cubic carborundum (SiC) in F-43m, cubic, Ga on Si's site at the C core of the Lomer edge dislocation, Burgers vector 1/2⟨110⟩, line along ⟨110⟩, glide plane (001), core structure: 5/7 ring, one defect per 12.3 Å of line by r²SCAN (remark: the crystal between the cell's cores is strongly sheared) → d_NN(Ga) at the dislocation core, q = -1 2.05 Å, Löwdin charge on Ga at the dislocation core in charge state -1 0.51 e, core-centre distance of the minimum-energy site, charge -1 3.1 Å, ΔV/V (Voronoi) of its most favorable site in the clean core (q = -1) 19.8 %